Computed values

Mg5PdZn2 (Fmmm, orthorhombic), palladium-site copper (CuPd), 1-in-4 replacement / optB88-vdW (remark: doubtful: it includes the strain energy of another functional's geometry) / ΔE_sub 1.5 eV
MoCr7 (R-3m, rhombohedral), chromium-site iron (FeCr) (site 3 of 3), 1-in-28 replacement / r²SCAN+rVV10 (remark: doubtful: it includes the strain energy of another functional's geometry) / ΔE_sub -5.9 eV